Simulation summary

[r2SCAN+rVV10] Ag₂PbTeS₂ (Imm2, no. 44): compression modulus = 47 GPa
[r2SCAN+U, scaled to measurement] CaCTeO₅ (Pbca, no. 61): r2SCAN+U-derived photon energy of Mn(II) emission = 2.24 eV